Task: estimate the PBE0-D3(BJ)/SMD//B3LYP-D4 with 12 explicit outer waters result for the acid dissociation [Ta(H2PO4)2(OH)3(H2O)] ⇌ [Ta(HPO4)(H2PO4)(OH)3]⁻ + H2O + H⁺ in aqueous solution (ligand, in any protonation state: phosphate) (remark: the same calculation in ωB97M-V/SMD missed its lab check; the method's mean absolute error on like measurements is 2.2 log units).
Answer: acid ionization constant (pK_a) at 25 °C 0.4

Q: What does ωB97M-V/SMD//B3LYP-D4 with no outer waters and a literature proton hydration energy give for the solution-phase equilibrium [Mg(C6H5O2)(H2O)4]⁺ ⇄ [Mg(C6H4O2)(H2O)4] + H⁺ (solvent: water) (ligand, in any protonation state: catecholate) (remark: this method missed its lab check; the method's mean absolute error on like measurements is 4.1 log units)?
A: The acid ionization constant (pK_a) at 25 °C is 7.8 and the standard Gibbs free energy of reaction at 25 °C is 44.2 kJ/mol.